First-principles data

[RPBE on r²SCAN+rVV10 geometries] wurtzite Al0.67Sc0.33N(0001) film sandwiched between Ti-terminated TiN(111) electrodes under short-circuit conditions, 8 cation planes thick, ordered alloy with zigzag chains of the rarer cation, rock-salt TiN strained to fit the film, abrupt single-domain model, polarized from bottom to top, with one added H atom in the bottom electrode, one per 55 Å², neutral cell (remark: not checked against measurements; the electrode is strained by up to 5.6%): formation energy of the added H (relative to H2 at 0 K, uncorrected) = 2.70 eV